Calculated properties

Within r2SCAN, BaCaAlNbO6 [F-43m] is found to have a magnetic moment of 0.0 μB/atom.
FeNi3BaO8 [C2/m, monoclinic] was studied in r²SCAN+U, where its magnetic moment equals 0.0 μB/atom.
WTiP2 [Imm2, orthorhombic] was studied in PBE, where its magnetic moment equals 0.0 μB/atom.
Mn4YCaGe4 [P4/mmm, tetragonal] was studied in r2SCAN, where its magnetic moment equals 0.0 μB/atom.
Within r2SCAN, ReB2-type MnB2 is found to have a magnetic moment of 0.0 μB/atom. In the lab, MnB2 (AlB2 type, P6/mmm) shows a saturation moment per atom of 0.0833 μB (bulk magnetic measurements).
GaAgSe2 [P3221, trigonal] was studied in r²SCAN+rVV10, where its magnetic moment equals 0.0 μB/atom.
Cs2Se [Fm-3m, cubic] was studied in rev-vdW-DF2, where its magnetic moment equals 0.0 μB/atom.
NbO2I [Pnma, orthorhombic] was studied in HSE06+D3, where its magnetic moment equals 0.0 μB/atom.
Within r2SCAN, ThTlF5 [P21/m, monoclinic] is found to have a magnetic moment of 0.0 μB/atom.
BiPt4La2 [P4/mmm, tetragonal] was studied in PBE, where its magnetic moment equals 0.0 μB/atom.
Within r2SCAN, AgClF [Cmmm, orthorhombic] (remark: the magnetic order is undecided) is found to have a magnetic moment of 0.3 μB/atom.
FeCuRbF6 [P1, triclinic] was studied in r²SCAN+rVV10, where its magnetic moment equals 0.0 μB/atom.
KRbO [P4/nmm, tetragonal] was studied in r2SCAN, where its magnetic moment equals 0.0 μB/atom.
ReBaO3 [C2/m, monoclinic] was studied in r2SCAN, where its magnetic moment equals 0.0 μB/atom.
Within r2SCAN, CuPt [Pm-3m, cubic] is found to have a magnetic moment of 0.0 μB/atom.
Na4HgTl [Fmmm] was studied in r2SCAN, where its magnetic moment equals 0.0 μB/atom.
HfTl2S3 [P21/m, monoclinic] was studied in r²SCAN+rVV10, where its magnetic moment equals 0.0 μB/atom.
Within r2SCAN, NbKCl3 [P63/mmc, hexagonal] is found to have a magnetic moment of 0.0 μB/atom.
Within r2SCAN, Mg(OH)2 [Pmn21] is found to have a magnetic moment of 0.0 μB/atom.
HfGe2O6 [P42/mnm, tetragonal] was studied in PBE, where its magnetic moment equals 0.0 μB/atom.
LiSrCa2 [F-43m] was studied in PBE, where its magnetic moment equals 0.0 μB/atom.
Co2CeAsN [Cmcm, orthorhombic] was studied in r2SCAN, where its magnetic moment equals 0.0 μB/atom.
AuCs5SeI2 [P4/nmm, tetragonal] was studied in r²SCAN+rVV10, where its magnetic moment equals 0.0 μB/atom.
Cs2BiGaBr6 [Fm-3m] was studied in r2SCAN, where its magnetic moment equals 0.0 μB/atom.